DFT results

When CSi2Ge3 in Imm2 is calculated with r²SCAN, the mean atomic volume is 18 Å^3/atom.
We ran PET-MAD-S 1.6+D3(BJ) (machine-learned potential) on SbSCl in P3m1 and found that its formation energy from the elements is -0.6 eV/atom.
When ordered Sr0.75Ca0.25O in Pm-3m (+1% uniaxial strain along [001]) is calculated with HSE06, the computed lowest direct bandgap is 4.815 eV, the ΔE vs. the undeformed cell is 0.684 meV atom⁻¹ and the axial stress under uniaxial loading (tensile positive) is 1.526 GPa.
When ScInAlN3 in P3m1 (at 4 GPa) is calculated with PBEsol, the mean atomic volume is 11 Å^3/atom.
When the sodium aluminum vanadium oxide NaAlVO4 in I-4 is calculated with PBEsol, the mean atomic volume is 15 Å^3/atom.
When CuZn2AlSe4 in I-42m is calculated with PBEsol, the bulk elastic modulus is 69 GPa.
We ran PET-MAD-S 1.6+D3(BJ) (machine-learned potential) on Rb2CdF2Cl2 in I4/mmm (at 6 GPa) and found that its mean atomic volume is 20 Å^3/atom.
When intermetallic ScPdGa in P-6m2 is calculated with PBEsol, the Debye temperature ΘD from the average sound velocity is 315.6 K.